First-principles data

K2Na2HgAs2 (R-3m) was studied in r2SCAN+rVV10, where its nearest neighbours (Hg–As) equals 2.47 Å, its nearest neighbours (Na–As) equals 3.15 Å and its nearest neighbours (K–As) equals 3.27 Å. Ba6Sr2Ni (Fm-3m) was studied in r²SCAN, where its nearest neighbours (Ba–Ni) equals 3.08 Å and its nearest neighbours (Ba–Sr) equals 4.50 Å. RbHoBr4 (C2/c) was studied in r2SCAN+rVV10, where its nearest neighbours (Ho–Br) equals 2.69 Å and its nearest neighbours (Rb–Br) equals 3.35 Å. RhPd2Pt3 (P4/mmm) was studied in r²SCAN, where its nearest neighbours (Rh–Pt) equals 2.73 Å, its nearest neighbours (Pd–Pd) equals 2.75 Å and its nearest neighbours (Pt–Pt) equals 2.75 Å.